Simulation summary

## bimolecular gas-phase insertion step SiF₂ + YCl₃ → Y(SiClF₂)Cl₂
r2SCAN-D4//ωB97X-D3(BJ) results
remark: the same calculation in ωB97M-V missed its lab check on activation energies
activation enthalpy at 298 K (from separated reactants, singlet path): -39.4 kJ/mol

## silyl-transfer reaction SiF₄ + SiHCl₃ → SiCl₃SiF₃ + HF in the gas phase
PW6B95-D3(BJ)//ωB97X-D3(BJ) results
remark: not checked against measurements
activation enthalpy at 298 K (from separated reactants, singlet path): 302.6 kJ/mol

## protolytic cleavage of a ligand from WF₆ by CH₃C(O)OH yielding W(CH₃C(O)O)F₅ and HF in the gas phase
r2SCAN-D4//ωB97X-D3(BJ) (ωB97X-V for some structures) results
remark: the same calculation in ωB97M-V missed its lab check on activation energies; the saddle lies below the separated products
activation enthalpy at 298 K (from separated reactants, singlet path): 41.1 kJ/mol

## gas-phase reaction SnClF₃ + HF → SnF₄ + HCl
PW6B95-D3(BJ)//ωB97X-D3(BJ) results
remark: the same calculation in ωB97M-V missed its lab check on activation energies
activation enthalpy at 298 K (from separated reactants, singlet path): 50.2 kJ/mol

## gas-phase addition of Si₂H₆ to VOCl₃ to form V(SiH₃O)(SiH₃)Cl₃
PBE0-D3(BJ)//ωB97X-D3(BJ) results
remark: not checked against measurements
activation enthalpy at 298 K (from separated reactants, singlet path): 106.7 kJ/mol

## the gas-phase protolysis SiH(CH3)2(NH2) + NH3 → SiH(CH3)(NH2)2 + CH4
r2SCAN-D4//ωB97X-D3(BJ) results
remark: the same calculation in ωB97M-V missed its lab check on activation energies
activation enthalpy at 298 K (from separated reactants, singlet path): 168.5 kJ/mol

## gas-phase abstraction from SiF₄ by GeH₃ to form SiF₃ and GeH₃F
PW6B95-D3(BJ)//ωB97X-D3(BJ) results
remark: the same calculation in ωB97M-V missed its lab check on activation energies
activation enthalpy at 298 K (from separated reactants, doublet path): 151.1 kJ/mol

## gas-phase abstraction Ru(chd)(CO)3 + Br → Ru(cyclo[CH2CHCHCHCHCH])(CO)3 + HBr, chd: 1,3-cyclohexadiene
PBE0-D3(BJ)//ωB97X-D3(BJ) results
remark: the same calculation in ωB97M-V missed its lab check on activation energies; the saddle lies below the separated products
activation enthalpy at 298 K (from separated reactants, doublet path): -34.8 kJ/mol

## the gas-phase protolysis Si(CH3)4 + CH3SH → Si(CH3)3(SCH3) + CH4
PBE0-D3(BJ)//ωB97X-D3(BJ) results
remark: the same calculation in ωB97M-V missed its lab check on activation energies
activation enthalpy at 298 K (from separated reactants, singlet path): 205.3 kJ/mol

## protolytic cleavage of a ligand from Al(CH₃)₂Cl by (CH₃)₃CNH₂ yielding Al((CH₃)₃CNH)(CH₃)Cl and CH₄ in the gas phase
PW6B95-D3(BJ)//ωB97X-D3(BJ) results
remark: the same calculation in ωB97M-V missed its lab check on activation energies
activation enthalpy at 298 K (from separated reactants, singlet path): 10.4 kJ/mol

## gas-phase abstraction from Ti(CH₃)Cl₃ by CH₃ to form Ti(CH₂)Cl₃ and CH₄
PBE0-D3(BJ)//ωB97X-D3(BJ) results
remark: the same calculation in ωB97M-V missed its lab check on activation energies
activation enthalpy at 298 K (from separated reactants, doublet path): 17.9 kJ/mol

## gas-phase oxidative addition Ru(PhEt) + H2S → RuH(PhEt)(SH), PhEt: ethylbenzene
PW6B95-D3(BJ)//ωB97X-D3(BJ) (ωB97X-V for some structures) results
remark: the same calculation in ωB97M-V missed its lab check on activation energies; spin-contaminated
activation enthalpy at 298 K (from separated reactants, singlet path): -53.1 kJ/mol

## gas-phase oxidative-addition pathway from MoI₄ + CH₄ to MoH(CH₃)I₄
r2SCAN-D4//ωB97X-D3(BJ) results
remark: the same calculation in ωB97M-V missed its lab check on activation energies
activation enthalpy at 298 K (from separated reactants, singlet path): 196.3 kJ/mol

## gas-phase ligand exchange Rh(hfac)(CO)2 + SiH2I2 → RhI(CO)2 + SiH2IOC(CF3)(CHC(CF3)(O)), hfac: hexafluoroacetylacetonate
PW6B95-D3(BJ)//ωB97X-D3(BJ) results
remark: not checked against measurements; the saddle lies below the separated products
activation enthalpy at 298 K (from separated reactants, singlet path): 58.8 kJ/mol

## ligand-exchange pathway from Ti(CH₃)Cl₃ + SiH₂I₂ to TiCl₃I + SiH₂ICH₃ in the gas phase
ωB97M-V//ωB97X-D3(BJ) results
remark: not checked against measurements
activation enthalpy at 298 K (from separated reactants, singlet path): 118.4 kJ/mol

## gas-phase addition of HI to OsO₄ to form OsO₃(OH)I
CCSD(T)//ωB97X-D3(BJ) results
remark: not checked against measurements; its basis overbinds saddles with such heavy atoms, so the barrier is probably too low
activation enthalpy at 298 K (from separated reactants, singlet path): 82.6 kJ/mol